Calculated properties

| Compound | Symmetry | System | Theory | Remark | E_f [eV] |
|---|---|---|---|---|---|
| TiHf2NbC4 | R3m | neutral Ti-on-Nb antisite, 32-atom cell, from the pure elements | HSE06 | doubtful: it includes the strain energy of another functional's geometry | -0.47 |
| AuAgCu2 | Pmmm | neutral Cu_Ag center, 32-atom cell, from the pure elements | r2SCAN+SOC | doubtful: it includes the strain energy of another functional's geometry | 0.03 |